Within DD-PBE0 on HSE06 geometries, the N–N complex (N_O–N_O) in bixbyite In₂O₃ (charge +3, spin 1/2, about C1 symmetry, nucleus: In with 5 O at 2.09 to 2.20 Å and 1 N at 2.45 Å, 3.25 Å from the atom with the most spin) is found to have a quadrupole coupling eQVzz/h of ¹¹⁵In of 172 MHz and a net spin on the atom (in its Voronoi cell) of 0.025 electrons. Within DD-PBE0 on HSE06 geometries, a Sb-for-Ga substitution (Sb_Ga) in InGaZnO₄ (P2/m) (Ga and Zn ordered in rows, charge +1, spin 1/2, about Cs symmetry, nucleus: In with 6 O at 2.15 to 2.27 Å, 3.78 Å from the atom with the most spin) (remark: this charge is never the stable one) is found to have a quadrupole coupling eQVzz/h of ¹¹⁵In of 210 MHz and a net spin on the atom (in its Voronoi cell) of 0.004 electrons.